amorphous SiO2 with 4.1 OH/nm², reaction O-H* + Ru(EtCp)2 → O-Ru(EtCp)* + EtCpH (Ru(EtCp)2 = bis(ethylcyclopentadienyl)ruthenium) at a full inhibitor layer of (3-aminopropyl)triethoxysilane (bound by APTES + H* → SiC7H18NO2* + C2H6O; 1.4 per nm²), less one molecule per cell,, A = 1.45 nm², P = 10 Pa by transition-state theory on optB88-vdW//r2SCAN+rVV10 (remark: not checked against measurements; one patch of a glass that a learned potential made; the slab has a lower form; with estimated vibrations) → activation energy for reaction out of the adsorbed state from the Arrhenius equation at 250 °C 2.30 eV, log10 of the rate constant from the adsorbed state in s⁻¹ at 250 °C -11.0, lg(k_rev/s⁻¹), T = 250 °C 4.0, Arrhenius-form activation energy for release of the gaseous product from the surface at 250 °C 1.52 eV, log10(k_des/s⁻¹) of the gaseous product at 250 °C 3.1, log10 of the forward turnover frequency in s⁻¹ at 250 °C, neglecting the reverse reaction -11.9
Si0.5Ge0.5(100)-(2×1), with one H on each dimer atom, reaction Mo(CO)6 → Mo(CO)5* + CO, 1.22 nm² cell, gas at 10 Pa by transition-state theory on rev-vdW-DF2//r2SCAN+rVV10 (remark: this method missed its lab check on sticking probabilities; one random arrangement of the alloy) → activation energy for reaction out of the adsorbed state from the Arrhenius equation at 250 °C 1.34 eV, log10 of the rate constant from the adsorbed state in s⁻¹ at 250 °C 0.8, lg(k_rev/s⁻¹), T = 250 °C 5.1, log10 of the reactive sticking coefficient at 250 °C -13.5
bare Ru(0001), reaction C6H18NSi2* + H2O → SiMe3(NHSiMe3) + OH* at a full inhibitor layer of hexamethyldisilazane (bound by SiMe3(NHSiMe3) → Si2C6H18N* + ½ H2; 1.9 per nm²), 1.57 nm² cell, gas at 10 Pa by transition-state theory on r2SCAN+rVV10 (remark: this method missed its lab check on layers' densities and losses) → activation energy for reaction out of the adsorbed state from the Arrhenius equation at 250 °C 0.66 eV, lg(A/s⁻¹) for the forward reaction of the adsorbed reactant, T = 250 °C 13.4, log10 of the rate constant from the adsorbed state in s⁻¹ at 250 °C 7.1, lg(k_rev/s⁻¹), T = 250 °C 7.2, Arrhenius-form activation energy for release of the gaseous product from the surface at 250 °C 0.94 eV, log10(A_des / s⁻¹) for the gaseous product at 250 °C 17.5
bare Mo(110), reaction Mo(cht)(CO)3 → Mo(cht)(CO)3* (between the inhibitors; Mo(cht)(CO)3 = tricarbonyl(cycloheptatriene)molybdenum) at a full inhibitor layer of ethanol (bound by EtOH → C2H5O* + ½ H2; 5.9 per nm²), 1.54 nm² cell, gas at 10 Pa by transition-state theory on rev-vdW-DF2//r2SCAN+rVV10 (remark: not checked against measurements; from a constrained structure, not a true saddle; the inhibitors move aside, over an unknown barrier; the top may be a constrained point on the way into the layer; with estimated vibrations) → activation energy for reaction out of the adsorbed state from the Arrhenius equation at 250 °C 1.95 eV, log10 of the rate constant from the adsorbed state in s⁻¹ at 250 °C -8.7, lg(k_rev/s⁻¹), T = 250 °C -23.1, log10 of the reactive sticking coefficient at 250 °C -22.8
bare W(110), reaction Hf(NMe2)4 → C8H23HfN4* + H* (by C-H scission; Hf(NMe2)4 = tetrakis(dimethylamido)hafnium) at a full inhibitor layer of methanethiol (bound by MeSH → CH3S* + ½ H2; 8.1 per nm²), less one molecule per cell,, 1.48 nm² cell, gas at 10 Pa by transition-state theory on rev-vdW-DF2//r2SCAN+rVV10 (remark: not checked against measurements; an unconfirmed saddle; the reference layer relaxed to a lower form; with estimated vibrations) → activation energy for reaction out of the adsorbed state from the Arrhenius equation at 250 °C 2.52 eV, log10 of the rate constant from the adsorbed state in s⁻¹ at 250 °C -15.8, log10 of the reactive sticking coefficient at 250 °C -29.5
amorphous Al2O3 with 7.2 OH per nm², reaction O-H* + MoO2Cl2 → O-MoO2Cl* + HCl at a full inhibitor layer of trichloro(propyl)silane (bound by Si(nPr)Cl3 + H* → SiC3H7Cl2* + HCl; 2.7 per nm²), less one molecule per cell,, 1.11 nm² cell, gas at 10 Pa by transition-state theory on rev-vdW-DF2//r2SCAN+rVV10 (remark: not checked against measurements; a higher saddle may lie on the way; one patch of a glass that a learned potential made; the slab has a lower form; with estimated vibrations) → activation energy for reaction out of the adsorbed state from the Arrhenius equation at 400 °C 0.69 eV, log10 of the rate constant from the adsorbed state in s⁻¹ at 400 °C 8.1, lg(k_rev/s⁻¹), T = 400 °C 9.0, log10 of the reactive sticking coefficient at 400 °C -3.4
bare Pt(111) slab, reaction Hf(NMe2)4 → C8H23HfN4* + H* (by C-H scission; Hf(NMe2)4 = tetrakis(dimethylamido)hafnium) at a full inhibitor layer of acetylacetone (enol) (bound by Hacac → C5H7O2* + ½ H2; 2.4 per nm²), less one molecule per cell,, A = 1.67 nm², P = 10 Pa by transition-state theory on optB88-vdW//r2SCAN+rVV10 (remark: not checked against measurements; with estimated vibrations) → activation energy for reaction out of the adsorbed state from the Arrhenius equation at 250 °C 0.29 eV, log10 of the rate constant from the adsorbed state in s⁻¹ at 250 °C 6.4, lg(k_rev/s⁻¹), T = 250 °C 6.9, log10 of the reactive sticking coefficient at 250 °C -0.8
amorphous HfO2 with 6.7 OH/nm², reaction Ru(tmm)(CO)3 → Ru(tmm)(CO)2* + CO (Ru(tmm)(CO)3 = tricarbonyl(trimethylenemethane)ruthenium), A = 1.19 nm², P = 10 Pa by transition-state theory on HSE06-D3(BJ)//r2SCAN+rVV10 (remark: r2SCAN+rVV10 missed its lab check on sticking probabilities; one patch of a glass that a learned potential made; with estimated vibrations) → activation energy for reaction out of the adsorbed state from the Arrhenius equation at 250 °C 1.76 eV, log10 of the rate constant from the adsorbed state in s⁻¹ at 250 °C -4.3, lg(k_rev/s⁻¹), T = 250 °C 7.8, log10 of the reactive sticking coefficient at 250 °C -12.1
clean TiN(100), reaction SiH2I2 → SiH2I* + I* at a full inhibitor layer of butanethiol (bound by BuSH → C4H9S* + ½ H2; 5.6 per nm²), less one molecule per cell,, A = 1.78 nm², P = 10 Pa by transition-state theory on r2SCAN+rVV10 (remark: not checked against measurements; from a constrained structure, not a true saddle; the reference layer relaxed to a lower form; the top may be a constrained point on the way into the layer; with estimated vibrations) → activation energy for reaction out of the adsorbed state from the Arrhenius equation at 400 °C 0.44 eV, lg(A/s⁻¹) for the forward reaction of the adsorbed reactant, T = 400 °C 12.2, log10 of the rate constant from the adsorbed state in s⁻¹ at 400 °C 8.9, lg(k_rev/s⁻¹), T = 400 °C 7.0, log10 of the forward turnover frequency in s⁻¹ at 400 °C, neglecting the reverse reaction -1.9
β-Si3N4(0001) surface terminated with 6.0 OH nm⁻² and 6.0 NH nm⁻², reaction O-H* + Mo(cht)(CO)3 → O-Mo(CO)3(cht·H)* (Mo(cht)(CO)3 = tricarbonyl(cycloheptatriene)molybdenum), A = 1.50 nm², P = 10 Pa by transition-state theory on HSE06-D3(BJ)//r2SCAN+rVV10 (remark: r2SCAN+rVV10 missed its lab check on sticking probabilities; the slab has a lower form; with estimated vibrations) → activation energy for reaction out of the adsorbed state from the Arrhenius equation at 250 °C 1.27 eV, log10 of the rate constant from the adsorbed state in s⁻¹ at 250 °C -0.6, lg(k_rev/s⁻¹), T = 250 °C 2.7, log10 of the forward turnover frequency in s⁻¹ at 250 °C, neglecting the reverse reaction -7.7
clean (001) surface of C54-type TiSi2, reaction SiMe3(NMe2) → C5H14NSi* + H* (by C-H scission; SiMe3(NMe2) = (dimethylamino)trimethylsilane), A = 1.57 nm², P = 10 Pa by transition-state theory on optB88-vdW//r2SCAN+rVV10 (remark: r2SCAN+rVV10 missed its lab check on sticking probabilities; includes a rearrangement of the surface; the slab has a lower form) → activation energy for reaction out of the adsorbed state from the Arrhenius equation at 250 °C 0.84 eV, log10 of the rate constant from the adsorbed state in s⁻¹ at 250 °C 4.4
bare Cu(111), reaction [I]* + HfCl4 → Cl* + [I]HfCl3 at a full inhibitor layer of iodoethane (bound by EtI → C2H5* + I*; 2.7 per nm²), 1.48 nm² cell, gas at 10 Pa by transition-state theory on optB88-vdW//r2SCAN+rVV10 (remark: not checked against measurements; from a constrained structure, not a true saddle; the products lie above the transition state; the top may be a constrained point on the way into the layer; with estimated vibrations) → activation energy for reaction out of the adsorbed state from the Arrhenius equation at 250 °C 0.22 eV, log10 of the rate constant from the adsorbed state in s⁻¹ at 250 °C 10.3, log10 of the reactive sticking coefficient at 250 °C -8.6
clean NiAl(110), reaction HfCl4 → HfCl3* + Cl* at a full inhibitor layer of aniline (bound by aniline → C6H6N* + ½ H2; 4.3 per nm²), A = 0.92 nm², P = 10 Pa by transition-state theory on rev-vdW-DF2//r2SCAN+rVV10 (remark: not checked against measurements; the inhibitors move aside, over an unknown barrier; the top may be a constrained point on the way into the layer; with estimated vibrations) → activation energy for reaction out of the adsorbed state from the Arrhenius equation at 250 °C 1.26 eV, log10 of the rate constant from the adsorbed state in s⁻¹ at 250 °C 0.3, lg(k_rev/s⁻¹), T = 250 °C 7.6, log10 of the forward turnover frequency in s⁻¹ at 250 °C, neglecting the reverse reaction -10.1
wz-CoO(0001) with 5.7 bridging OH nm⁻², as a model of the native oxide on cobalt, reaction MoO2Cl2 → MoO2Cl* + Cl*, A = 1.40 nm², P = 10 Pa by transition-state theory on r2SCAN+rVV10 (remark: this method missed its lab check on sticking probabilities; includes a rearrangement of the surface; other bonds change too) → activation energy for reaction out of the adsorbed state from the Arrhenius equation at 250 °C 0.61 eV, lg(A/s⁻¹) for the forward reaction of the adsorbed reactant, T = 250 °C 12.9, log10 of the rate constant from the adsorbed state in s⁻¹ at 250 °C 7.0, log10 of the forward turnover frequency in s⁻¹ at 250 °C, neglecting the reverse reaction 4.2
amorphous Si2N2O (1.7 NH2/nm², 3.4 OH/nm², 3.4 NH/nm²), reaction PH2(tBu) → C4H10P* + H* (by P-H scission, with the H going to the surface's N or O, opening one of the surface's Si-N bonds; PH2(tBu) = (tert-butyl)phosphine), A = 1.18 nm², P = 10 Pa by transition-state theory on ωB97M-V//r2SCAN+rVV10 (remark: r2SCAN+rVV10 missed its lab check on sticking probabilities; its edge-sharing tetrahedra may be unusually reactive; one patch of a glass that a learned potential made; the slab has a lower form) → activation energy for reaction out of the adsorbed state from the Arrhenius equation at 250 °C 1.93 eV, log10 of the rate constant from the adsorbed state in s⁻¹ at 250 °C -7.1, lg(k_rev/s⁻¹), T = 250 °C -4.1, log10 of the forward turnover frequency in s⁻¹ at 250 °C, neglecting the reverse reaction -14.4
amorphous TiO2 with 4.1 OH/nm², reaction O-H* + Hf(MeCp)2Me2 → O-Hf(MeCp)2Me* + CH4 (Hf(MeCp)2Me2 = dimethylbis(methylcyclopentadienyl)hafnium), A = 1.46 nm², P = 10 Pa by transition-state theory on HSE06-D3(BJ)//r2SCAN+rVV10 (remark: r2SCAN+rVV10 missed its lab check on sticking probabilities; one patch of a glass that a learned potential made) → activation energy for reaction out of the adsorbed state from the Arrhenius equation at 250 °C 0.31 eV, log10 of the rate constant from the adsorbed state in s⁻¹ at 250 °C 8.8, lg(k_rev/s⁻¹), T = 250 °C -10.6, log10 of the reactive sticking coefficient at 250 °C 0.0
amorphous Ta2O5 with 4.7 OH per nm², reaction O-H* + HfCl4 → O-HfCl3* + HCl at a full inhibitor layer of butanethiol (bound by BuSH + OH* → C4H9S* + H2O; 3.1 per nm²), less one molecule per cell,, 1.27 nm² cell, gas at 10 Pa by transition-state theory on HSE06-D3(BJ)//r2SCAN+rVV10 (remark: not checked against measurements; an unconfirmed saddle; one patch of a glass that a learned potential made; the slab has a lower form; with estimated vibrations) → activation energy for reaction out of the adsorbed state from the Arrhenius equation at 250 °C 0.86 eV, log10 of the rate constant from the adsorbed state in s⁻¹ at 250 °C 4.8, lg(k_rev/s⁻¹), T = 250 °C 12.4, log10 of the reactive sticking coefficient at 250 °C 0.0
Cu2O(100) with 5.6 bridging OH/nm² (model of native copper oxide), reaction O-H* + Hf(NMe2)4 → O-Hf(NMe2)3* + HNMe2 (Hf(NMe2)4 = tetrakis(dimethylamido)hafnium) at a full inhibitor layer of bis(dimethylamino)dimethylsilane (bound by SiMe2(NMe2)2 + H* → SiC4H12N* + C2H7N; 1.4 per nm²), A = 1.43 nm², P = 10 Pa by transition-state theory on r2SCAN+rVV10 (remark: not checked against measurements; an unconfirmed saddle; with estimated vibrations) → activation energy for reaction out of the adsorbed state from the Arrhenius equation at 250 °C 0.43 eV, lg(A/s⁻¹) for the forward reaction of the adsorbed reactant, T = 250 °C 9.9, log10 of the rate constant from the adsorbed state in s⁻¹ at 250 °C 5.7, lg(k_rev/s⁻¹), T = 250 °C 2.0, log10 of the reactive sticking coefficient at 250 °C -4.5
model native oxide of W: a-WO3, 4.1 OH nm⁻², reaction O-H* + HfCp2Me2 → O-Hf(C5H5)2Me* + CH4 (HfCp2Me2 = bis(cyclopentadienyl)dimethylhafnium), A = 1.46 nm², P = 10 Pa by transition-state theory on rev-vdW-DF2//r2SCAN+rVV10 (remark: this method missed its lab check on sticking probabilities; a lower path may exist; one patch of a glass that a learned potential made) → activation energy for reaction out of the adsorbed state from the Arrhenius equation at 250 °C 0.05 eV, log10 of the rate constant from the adsorbed state in s⁻¹ at 250 °C 11.5, lg(k_rev/s⁻¹), T = 250 °C -10.1, log10 of the reactive sticking coefficient at 250 °C -0.1